## p(2×2) asymmetric-dimer reconstruction of clean Si(100), C atom (in CH3; bonded to 3 H, and to Si of the surface) of reacted AlMe3 (split into C2H6Al (on Si) and CH3 (on Si)), adsorbed at an areal density of 0.85/nm²
r2SCAN ΔSCF on r2SCAN+rVV10 geometries results
remark: its lab check passed, but had no case like this; other products may be lower
C 1s XPS binding energy referred to the vacuum level of the surface before adsorption and calibrated to a single measured peak: 288.92 eV

## uncovered (0001) face of cobalt, C atom (in C5MoO5; bonded to O and Mo; one of 2 alike) of reacted Mo(CO)6 (split into C5MoO5 (on Co) and CO (on Co)), adsorbed at an areal density of 1.19/nm²
r2SCAN+rVV10 results
remark: other products may be lower
d_C-O: 1.14 Å
d_C-Mo: 2.01 Å
Δz above the uppermost heavy atom of the adsorbate-free surface: 3.9 Å